Calculated properties

## Ga₃P₂As (space group Imm2), (100) surface plane, 5.8 Å thick
PBEsol+D3 results
ionization energy: 5.25 eV

## MgZn₃O₄ (space group Cm), (010) surface plane, 6.5 Å thick
DFT-PBEsol results
ionization energy: 5.93 eV

## Sb₂S₃ (space group R-3m), nanosheet, 3 layers thick
r²SCAN+rVV10 results
ionization energy: 5.61 eV

## InSb-I, (110) surface plane, 11.7 Å thick
DFT-r2SCAN results
ionization energy: 4.74 eV
experimental value: ionisation energy 4.77 eV (single crystal, (110) face, 300 K, p-type, 5e14 cm-3, photoelectric emission)

## 4H-SiC, (10-10) surface plane, 10.7 Å layer with hydrogen surface passivation
PBE0@PBE results
ionization energy: 5.94 eV

## MgCd₄STe₄ (space group Cm), (010) surface plane, 9.1 Å thick
DFT-PBE results
ionization energy: 5.53 eV

## wurtzite CdSe (space group P6₃mc), (10-10) surface plane, 7.4 Å thick
HSE06@PBE results
ionization energy: 6.22 eV
experimental value: CdSe (P63mc): ionisation energy 6.65 eV

## In6TeSe2S3 (space group Cm), sheet, 2 layers
DFT-HSE06 results
remark: doubtful
ionization energy: 6.42 eV

## HfTiO4 (space group P2/c), (001) surface, 5.0 Å film
DFT-PBE results
ionization energy: 5.99 eV

## TlAlBr₄ (space group C2/m), nanosheet, 1 ML
DFT (LDA) results
ionization energy: 6.54 eV

## Al₂PAs (space group R3m), (11-20) surface plane, 7.9 Å thick
HSEsol results
ionization energy: 6.04 eV

## SiSn (space group P6₃mc), (10-10) surface plane, 3.7 Å layer with hydrogen surface passivation
DFT-PBE results
ionization energy: 4.94 eV

## CuTaS₃ (space group Pnma), (001) surface plane, 11.7 Å thick
AM05 results
ionization energy: 5.43 eV

## α-Ga2O3 (space group R-3c), (0001) surface, 4.5 Å film
HSE06@PBE results
ionization energy: 7.47 eV

## BiSbSeTe₂ (space group Cm), (010) surface plane, 8.5 Å thick
LAK results
ionization energy: 4.76 eV

## Al₂O₃ (space group R-3), (11-20) surface plane, 9.6 Å thick
DFT-PBEsol results
ionization energy: 7.34 eV